crystal, symmetry, method, result
CaFe5, P6/mmm, PET-OMat-S (machine-learned potential), cell volume per atom 14.6 Å3/atom
GeSiC2, R3m, r2SCAN+rVV10, lattice constant a 2.909 Å; lattice parameter c 39.47 Å; calculated density 4.297 g/cm3; average nearest-neighbour interatomic distance 1.842 Å; shortest C nearest-neighbour distance 1.510 Å; longest C–X distance (X = first-shell neighbor) 1.878 Å